formula & functional & shortest bond from adsorbate Ti to surface N [Å] & shortest bond from adsorbate Ti to surface Ti [Å] & shortest bond from adsorbate N to surface Ti [Å] & longest Ti-N bond length within the adsorbate [Å] & longest C-N bond length within the adsorbate [Å] & longest Ti-C bond length within the adsorbate [Å] \\
\hline
Ti(HN(CH3)2)(N(CH3)2)(NH2)Cp adsorbed on N/Ti-terminated TiN(100) & rev-vdW-DF2 & 1.97 & 2.95 & 2.13 & 2.32 & 1.48 & 2.66 \\